Calculated properties

* As substituting for Si at the Σ5 (001) twist grain boundary in diamond-cubic Si, substituting on the most compressed Si site, charge +1, one solute atom per 1.48 nm²: r²SCAN (remark: not checked against measurements; no finite-size charge correction) impurity segregation energy with respect to the substitutional position in bulk Si (negative = attractive) -0.17 eV